| Crystal | Space group | Case | Method | Remark | Specific surface energy [J m⁻²] |
|---|---|---|---|---|---|
| TaCo6Al5 (010) | Cmmm, No. 65 | 12.2-Å-thick slab | MACE-MPA-0 (machine-learned potential) | - | 1.84 |
| Hf3Cu (110) | P4/mmm, No. 123 | 4.4-Å-thick slab | r2SCAN | - | 1.78 |
| Mn2Fe3Al3 (010) | Immm, No. 71 | 9.9-Å-thick slab | PBEsol | doubtful | 2.63 |
| Ni4CuSe8 (001) | F-43m, No. 216 | 9.9-Å-thick slab | PBEsol | - | 0.36 |